transition-state theory on ωB97M-V//r2SCAN+rVV10 run on amorphous SiO2 with 4.1 OH per nm², tricarbonyl(trimethylenemethane)ruthenium adsorbed on a full inhibitor layer of pivalic acid (bound by tBuCOOH + OH* → C5H9O2* + H2O; 2.8 per nm²), less one molecule per cell,, 1.45 nm² cell (remark: not checked against measurements; one patch of a glass that a learned potential made; the slab has a lower form; with estimated vibrations) finished: molecular desorption activation energy from the local Arrhenius slope at 250 °C = 0.64 eV, log10 of the first-order rate constant for molecular desorption in s⁻¹ at 150 °C = 9.9, log10 of the first-order rate constant for molecular desorption in s⁻¹ at 250 °C = 11.3, log10 of the first-order rate constant for molecular desorption in s⁻¹ at 350 °C = 12.3
transition-state theory on r2SCAN+rVV10 run on amorphous Si3N4, surface groups: 4.3 NH2/nm² + 4.3 NH/nm², (1-ethyl-1,4-cyclohexadiene)(ethylbenzene)ruthenium adsorbed on a full inhibitor layer of acetylacetone (enol) (bound by Hacac + NH2* → C5H7O2* + NH3; 3.4 per nm²), less one molecule per cell,, slab cell with a surface area of 1.16 nm² (remark: not checked against measurements; one patch of a glass that a learned potential made; the slab has a lower form; with estimated vibrations) finished: molecular desorption activation energy from the local Arrhenius slope at 250 °C = 0.74 eV, lg(A/s⁻¹) for desorption of the undissociated molecule, T = 250 °C = 19.1, log10 of the first-order rate constant for molecular desorption in s⁻¹ at 150 °C = 10.3, log10 of the first-order rate constant for molecular desorption in s⁻¹ at 250 °C = 12.0, log10 of the first-order rate constant for molecular desorption in s⁻¹ at 350 °C = 13.1
transition-state theory on HSE06-D3(BJ)//r2SCAN+rVV10 run on amorphous Al2O3 surface bearing 7.2 OH groups per nm², Mo(CO)6 adsorbed on a full inhibitor layer of isopropanol (bound by iPrOH + OH* → C3H7O* + H2O; 3.6 per nm²), less one molecule per cell,, slab cell with a surface area of 1.11 nm² (remark: not checked against measurements; one patch of a glass that a learned potential made; the slab has a lower form; with estimated vibrations) finished: molecular desorption activation energy from the local Arrhenius slope at 250 °C = 0.58 eV, log10 of the first-order rate constant for molecular desorption in s⁻¹ at 150 °C = 9.5, log10 of the first-order rate constant for molecular desorption in s⁻¹ at 250 °C = 10.9, log10 of the first-order rate constant for molecular desorption in s⁻¹ at 350 °C = 11.7
transition-state theory on r2SCAN+rVV10 run on amorphous HfO2 surface bearing 6.7 OH groups per nm², bis(ethylcyclopentadienyl)ruthenium adsorbed on a full inhibitor layer of ethanol (bound by EtOH + OH* → C2H5O* + H2O; 5.9 per nm²), slab cell with a surface area of 1.19 nm² (remark: not checked against measurements; one patch of a glass that a learned potential made; with estimated vibrations) finished: molecular desorption activation energy from the local Arrhenius slope at 250 °C = 0.67 eV, lg(A/s⁻¹) for desorption of the undissociated molecule, T = 250 °C = 18.2, log10 of the first-order rate constant for molecular desorption in s⁻¹ at 150 °C = 10.3, log10 of the first-order rate constant for molecular desorption in s⁻¹ at 250 °C = 11.8, log10 of the first-order rate constant for molecular desorption in s⁻¹ at 350 °C = 12.8
transition-state theory on r2SCAN+rVV10 run on clean tungsten (110) surface, tetraisopropoxohafnium adsorbed on a full inhibitor layer of bis(dimethylamino)dimethylsilane (bound by SiMe2(NMe2)2 → SiC4H12N* + C2H6N*; 1.3 per nm²), slab cell with a surface area of 1.48 nm² (remark: not checked against measurements; with estimated vibrations) finished: molecular desorption activation energy from the local Arrhenius slope at 250 °C = 0.86 eV, lg(A/s⁻¹) for desorption of the undissociated molecule, T = 250 °C = 19.9, log10 of the first-order rate constant for molecular desorption in s⁻¹ at 150 °C = 9.6, log10 of the first-order rate constant for molecular desorption in s⁻¹ at 250 °C = 11.6, log10 of the first-order rate constant for molecular desorption in s⁻¹ at 350 °C = 12.9
transition-state theory on optB88-vdW//r2SCAN+rVV10 run on clean ruthenium (0001) surface, bis(cyclopentadienyl)nickel adsorbed, slab cell with a surface area of 1.01 nm² (remark: not checked against measurements; crowded by its periodic images; the adsorbed molecule has a nearly broken bond) finished: molecular desorption activation energy from the local Arrhenius slope at 250 °C = 3.62 eV, log10 of the first-order rate constant for molecular desorption in s⁻¹ at 150 °C = -24.5, log10 of the first-order rate constant for molecular desorption in s⁻¹ at 250 °C = -16.2, log10 of the first-order rate constant for molecular desorption in s⁻¹ at 350 °C = -10.6, log10 of the first-order rate constant for molecular desorption in s⁻¹ at 450 °C = -6.6